Simulation summary

Crystal & Case & Functional & Remark & Result \\
\hline
Cu occupying a Co site at the coincidence-site-lattice Σ5 (310)[001] symmetric tilt boundary in fluorite CoSi$_{2}$ & substituting for Co 1.2 Å from the boundary plane, one solute atom per 0.89 nm² & DFT (r2SCAN) & not checked against measurements & segregation energy from a substitutional site in bulk CoSi2 (negative if bound) -0.04 eV \\
substitutional Cl on the Si site at the Si-terminated CoSi$_{2}$(111)/N-terminated WC-type TaN(0001) coincidence interface & substituting on the most compressed Si site, one solute atom per 0.86 nm², matched at 7:12 surface cells, rotated by 10.9°, TaN strained by -2.2% and -2.2% & DFT (r2SCAN) & not checked against measurements; an idealized interface, with no sites tried inside the TaN; a lower structure may exist; the clean interface may be only metastable; the solute relaxes over 1 Å off that site & segregation energy from a substitutional site in bulk CoSi2 (negative if bound) 0.91 eV \\
S substituting for Si at the coincidence interface of Si-terminated CoSi2(111) with Ti(0001) & one solute atom per 0.86 nm², matched at 7:12 surface cells, rotated by 10.9°, Ti strained by -2.2% and -2.2% & RPBE & not checked against measurements; an idealized interface, with no sites tried inside the Ti; the partner has distorted; the interface was relaxed in a higher electronic state & segregation energy from a substitutional site in bulk CoSi2 (negative if bound) (most stable site) -1.66 eV \\
Co substituting for Si at the coincidence interface of Si-terminated CoSi2(111) with β-Si3N4(0001) & substituting on the most open Si site, one antisite atom per 0.49 nm², matched at 4:1 surface cells, rotated by 0°, Si3N4 strained by -1.2% and -1.2% & DFT (r2SCAN) & not checked against measurements; an idealized interface, with no sites tried inside the Si3N4; the antisite atom relaxes over 1 Å off that site & segregation energy from a substitutional site in bulk CoSi2 (negative if bound) 0.37 eV \\
Cl occupying an interfacial Si site in the coincidence-matched Si-terminated CoSi$_{2}$(111)/Ru(0001) heterostructure & substituting on the most open Si site, one solute atom per 0.86 nm², matched at 7:13 surface cells, rotated by 5.2°, Ru strained by 2% and 2% & DFT (r2SCAN) & not checked against measurements; an idealized interface, with no sites tried inside the Ru & segregation energy from a substitutional site in bulk CoSi2 (negative if bound) -0.37 eV \\
Cl substituting for Si at the coincidence interface of Si-terminated CoSi2(111) with bcc Ta(110) & one solute atom per 1.22 nm², matched at 5:8 surface cells, rotated by 24.7°, Ta strained by 0.5% and -1.5% & DFT-PBEsol & not checked against measurements; an idealized interface, with no sites tried inside the Ta & segregation energy from a substitutional site in bulk CoSi2 (negative if bound) (most stable site) -0.92 eV \\
Cl substituting for Si at the coincidence interface of Si-terminated CoSi2(111) with Si-terminated 3C-SiC(111) & one solute atom per 1.10 nm², matched at 9:13 surface cells, rotated by 13.9°, SiC strained by 1.5% and 1.5% & DFT (r2SCAN) & not checked against measurements; an idealized interface, with no sites tried inside the SiC & segregation energy from a substitutional site in bulk CoSi2 (negative if bound) (most stable site) -1.65 eV \\